niobium titanium oxide NbTi₃O₈ (C2/m, monoclinic), neutral vacant oxygen site (site 2 of 3), 36-site supercell by r2SCAN+rVV10 (remark: doubtful: the average over energy may be far from the value at the Fermi level itself, and can even change the other way) -> density of states N(E) averaged over approximately EF ± 0.4 eV 0.511 states/eV per atom
Ti₃NTe (Cmcm, orthorhombic) by MS0 -> density of states N(E) averaged over approximately EF ± 0.4 eV 0.669 states/eV per atom
intermetallic Ag₈Cu (P3̄m1, trigonal), neutral interstitial copper, 36-site supercell by DFT-HSE06 -> density of states N(E) averaged over approximately EF ± 0.4 eV 0.232 states/eV per atom
ordered W₀.₅Mo₀.₅Ru₂Ir (Amm2, orthorhombic), neutral ruthenium on the iridium site, 32-site supercell by DFT-HSE06 -> density of states N(E) averaged over approximately EF ± 0.4 eV 0.464 states/eV per atom
intermetallic LiW₁₅ (Cmmm, orthorhombic), mid pair by DFT-r2SCAN -> density of states N(E) averaged over approximately EF ± 0.4 eV 0.455 states/eV per atom
intermetallic Sc₂CuGa₂ (P4/mbm, tetragonal), neutral vacant copper site, 30-site supercell by BEEF-vdW -> density of states N(E) averaged over approximately EF ± 0.4 eV 0.675 states/eV per atom
zinc-blende FeN (F-43m) by DFT-r2SCAN -> density of states N(E) averaged over approximately EF ± 0.4 eV 0.615 states/eV per atom
Y₆Sb₂AsTe₃ (P1̄, triclinic), neutral vacant tellurium site (site 2 of 2), 36-site supercell by mBEEF -> density of states N(E) averaged over approximately EF ± 0.4 eV 0.383 states/eV per atom
Mg3Y3CuZnGa (P3), neutral C interstitial, 27-atom cell by HISS -> density of states N(E) averaged over approximately EF ± 0.4 eV 0.528 states/eV per atom
Ta2Nb4As3P3 (Cm), neutral Nb vacancy (site 4 of 4), 36-atom cell by DFT-PBEsol -> density of states N(E) averaged over approximately EF ± 0.4 eV 0.407 states/eV per atom
intermetallic Hf₅NbIn₂ (C2/m, monoclinic), zinc substituting for indium, substitution level 1/8 by BEEF-vdW -> density of states N(E) averaged over approximately EF ± 0.4 eV 0.950 states/eV per atom
intermetallic TaV₂ (P6₃/mmc, hexagonal), neutral vacant vanadium site (6-fold site), 36-site supercell by DFT-r2SCAN -> density of states N(E) averaged over approximately EF ± 0.4 eV 1.004 states/eV per atom
TiAl3-type InPd₃ (I4/mmm, tetragonal), rhenium substituting for indium, substitution level 1/8 by MVS -> density of states N(E) averaged over approximately EF ± 0.4 eV 0.518 states/eV per atom
intermetallic Ag₇Cu (Fm3̄m, cubic), neutral nitrogen at an interstitial site, 32-site supercell by DFT-HSE06 -> density of states N(E) averaged over approximately EF ± 0.4 eV 0.264 states/eV per atom
CaYSn2 (P4/mmm), As substituting for Sn, 1 in 16 by DFT-PBEsol -> density of states N(E) averaged over approximately EF ± 0.4 eV 0.601 states/eV per atom
calcium gold fluoride CaAuF₄ (I4/mcm, tetragonal), neutral calcium on the gold site, 24-site supercell by DFT-HSE06 (remark: doubtful: the average over energy may be far from the value at the Fermi level itself, and can even change the other way) -> density of states N(E) averaged over approximately EF ± 0.4 eV 0.322 states/eV per atom
thallium chromium selenide TlCr₃Se₅ (P1̄, triclinic) by DFT-HSE06 -> density of states N(E) averaged over approximately EF ± 0.4 eV 0.019 states/eV per atom, highest spin magnetic moment among all atomic sites 3.154 Bohr magnetons
intermetallic Mg₃RhZn₈ (Cm, monoclinic), neutral vacant zinc site (site 3 of 4), 36-site supercell by DFT (LDA) (remark: doubtful: a label or description may not fit the structure that was computed) -> density of states N(E) averaged over approximately EF ± 0.4 eV 0.268 states/eV per atom
intermetallic Sr₅Ga₅Bi (P6̄m2, hexagonal), neutral bismuth on the gallium site (12-fold site), 33-site supercell by SG4 -> density of states N(E) averaged over approximately EF ± 0.4 eV 0.407 states/eV per atom
CuZn15 (P-6m2), Sn substituting for Zn (site 1 of 5), 1 in 45 by r2SCAN+rVV10 -> density of states N(E) averaged over approximately EF ± 0.4 eV 0.196 states/eV per atom
intermetallic Co₂FeAl (Fm3̄m, cubic), silver substituting for cobalt, Ag doping level: 25% by DFT-PBEsol -> density of states N(E) averaged over approximately EF ± 0.4 eV 0.721 states/eV per atom, spin polarization near the Fermi level -47.39 %, net spin magnetisation per cell 9.156 Bohr magnetons, highest spin magnetic moment among all atomic sites 2.721 Bohr magnetons
intermetallic ScPt₂Ag (I4/mmm, tetragonal) by DFT-PBEsol -> density of states N(E) averaged over approximately EF ± 0.4 eV 0.360 states/eV per atom
calcium molybdenum oxide CaMo₂O₄ (Cmcm, orthorhombic), neutral interstitial oxygen, 42-site supercell by HSE12 -> density of states N(E) averaged over approximately EF ± 0.4 eV 0.094 states/eV per atom
alpha′-FeCo, iridium substituting for cobalt, substitution level 1/16 by DFT-PBEsol -> density of states N(E) averaged over approximately EF ± 0.4 eV 0.900 states/eV per atom, spin polarization near the Fermi level -62.49 %, net spin magnetisation per cell 70.62 Bohr magnetons, highest spin magnetic moment among all atomic sites 2.774 Bohr magnetons
intermetallic HfPd₉Sn₂ (P4/mmm, tetragonal), neutral vacant palladium site (site 1 of 4), 24-site supercell by MS1 -> density of states N(E) averaged over approximately EF ± 0.4 eV 0.276 states/eV per atom
calcium indium oxide Ca₉In₃O₂ (P3̄m1, trigonal) by DFT-PBEsol -> density of states N(E) averaged over approximately EF ± 0.4 eV 0.698 states/eV per atom
ordered Ba₀.₅Ca₀.₅FeO₃ (P4/mmm, tetragonal), strontium substituting for calcium, substitution level 1/4 by DFT-HSE06 -> density of states N(E) averaged over approximately EF ± 0.4 eV 0.093 states/eV per atom, spin polarization near the Fermi level 97.63 %, net spin magnetisation per cell 32 Bohr magnetons, highest spin magnetic moment among all atomic sites 3.614 Bohr magnetons
silver copper thallium chloride AgCuTl₂Cl₆ (I4/mmm, tetragonal) by DFT-PBEsol -> density of states N(E) averaged over approximately EF ± 0.4 eV 0.244 states/eV per atom
intermetallic TiNi₄Cu (F4̄3m, cubic), iron substituting for copper, substitution level 1/4 by DFT-r2SCAN -> density of states N(E) averaged over approximately EF ± 0.4 eV 0.794 states/eV per atom, spin polarization near the Fermi level -29.88 %, net spin magnetisation per cell 5.806 Bohr magnetons, highest spin magnetic moment among all atomic sites 3.277 Bohr magnetons
YLaAsSb (R3m, rhombohedral), neutral vacant antimony site, 28-site supercell by DFT-HSE06 -> density of states N(E) averaged over approximately EF ± 0.4 eV 0.254 states/eV per atom
La5Si3O (Fmmm) by WC -> density of states N(E) averaged over approximately EF ± 0.4 eV 0.855 states/eV per atom
hafnium selenide Hf₂Se₃ (R3̄, rhombohedral), neutral vacant hafnium site (site 1 of 3), 30-site supercell by DFT (LDA) -> density of states N(E) averaged over approximately EF ± 0.4 eV 0.401 states/eV per atom